HSE06 predicts that a neutral vacant W site (Va(W)) (next to 1 Nb and 7 Ta) in intermetallic Ta5NbW6 [Immm, No. 71] (24-atom supercell, elemental reference states) (remark: doubtful: it includes the strain energy of another functional's geometry) has a formation energy of 3.59 eV.